Calculated properties

r²SCAN+U gives GaCrTeO$_{6}$ (P4$_{2}$nm, no. 102) a maximum phonon frequency of 795 cm-1, a mean phonon frequency of 423 cm-1, a Debye temp. (from avg. phonon frequency) of 811 K, a widest phononic band gap of 52 cm-1, an E$_{ZPE}$ of 78.6 meV per atom and a specific isochoric heat capacity c$_{v}$ at T = 298 K of 0.458 J/(g K).
r²SCAN+rVV10 predicts that BaBi$_{2}$O$_{4}$ (C2/m, no. 12) has a maximum phonon frequency of 671 cm-1, a maximum longitudinal phonon frequency at the Gamma point of 671 cm-1, a mean phonon frequency of 252 cm-1, a Debye temp. (from avg. phonon frequency) of 483 K, a widest phononic band gap of 24 cm-1 and an E$_{ZPE}$ of 46.8 meV per atom.
DFT (r2SCAN) gives MnRhP (P$\bar{6}$2m, no. 189) a maximum phonon frequency of 410 cm-1, a mean phonon frequency of 206 cm-1, a Debye temp. (from avg. phonon frequency) of 396 K, a widest phononic band gap of 38 cm-1, an E$_{ZPE}$ of 38.4 meV per atom and a specific isochoric heat capacity c$_{v}$ at T = 298 K of 0.360 J/(g K).
DFT (r2SCAN) predicts that Mg$_{3}$Nb$_{6}$O$_{11}$ (P$\bar{3}$m1, no. 164) has a maximum phonon frequency of 736 cm-1, a maximum longitudinal phonon frequency at the Gamma point of 731 cm-1, a mean phonon frequency of 371 cm-1, a Debye temp. (from avg. phonon frequency) of 711 K, a widest phononic band gap of 0 cm-1 and an E$_{ZPE}$ of 68.9 meV per atom.
DFT (r2SCAN) predicts that LiSm2OsO6 (P21/c) has a maximum phonon frequency of 709 cm-1, a mean phonon frequency of 336 cm-1, a Debye temp. (from avg. phonon frequency) of 646 K, a widest phononic band gap of 19 cm-1, an E$_{ZPE}$ of 62.6 meV per atom and a specific isochoric heat capacity c$_{v}$ at T = 298 K of 0.329 J/(g K).
r²SCAN+rVV10 predicts that Ba$_{2}$ZnP$_{2}$ (Ibam, no. 72) has a maximum phonon frequency of 287 cm-1, a maximum longitudinal phonon frequency at the Gamma point of 283 cm-1, a mean phonon frequency of 145 cm-1, a Debye temp. (from avg. phonon frequency) of 278 K, a widest phononic band gap of 0 cm-1 and an E$_{ZPE}$ of 27.0 meV per atom.
DFT (r2SCAN) predicts that LiHo$_{3}$Ge$_{2}$O$_{8}$F$_{2}$ (C2/c, no. 15) has a maximum phonon frequency of 827 cm-1, a maximum longitudinal phonon frequency at the Gamma point of 827 cm-1, a mean phonon frequency of 348 cm-1, a Debye temp. (from avg. phonon frequency) of 667 K, a widest phononic band gap of 95 cm-1 and an E$_{ZPE}$ of 64.7 meV per atom.
DFT (r2SCAN) gives TlCoUS$_{3}$ (Cmcm, no. 63) a maximum phonon frequency of 310 cm-1, a mean phonon frequency of 162 cm-1, a Debye temp. (from avg. phonon frequency) of 311 K, a widest phononic band gap of 62 cm-1, an E$_{ZPE}$ of 30.1 meV per atom and a specific isochoric heat capacity c$_{v}$ at T = 298 K of 0.234 J/(g K).
r²SCAN+rVV10 gives Na₃Mg₂UTe₆ (C2/m, monoclinic) (remark: may be too low, without LO-TO splitting) a maximum phonon frequency of 215 cm-1.
DFT (r2SCAN) gives SrGd$_{2}$O$_{4}$ (Pnma, no. 62) a maximum phonon frequency of 604 cm-1, a mean phonon frequency of 261 cm-1, a Debye temp. (from avg. phonon frequency) of 501 K, a widest phononic band gap of 45 cm-1, an E$_{ZPE}$ of 48.6 meV per atom and a specific isochoric heat capacity c$_{v}$ at T = 298 K of 0.321 J/(g K).
DFT (r2SCAN) gives Na$_{2}$B$_{2}$S$_{5}$ (Pnma, no. 62) a maximum phonon frequency of 982 cm-1, a mean phonon frequency of 309 cm-1, a Debye temp. (from avg. phonon frequency) of 593 K, a widest phononic band gap of 317 cm-1, an E$_{ZPE}$ of 57.5 meV per atom and a specific isochoric heat capacity c$_{v}$ at T = 298 K of 0.789 J/(g K).
r²SCAN+rVV10 predicts that Hg$_{2}$CdTeSe$_{2}$ (Cmc2$_{1}$, no. 36) (remark: may be too low, without LO-TO splitting) has a maximum phonon frequency of 189 cm-1.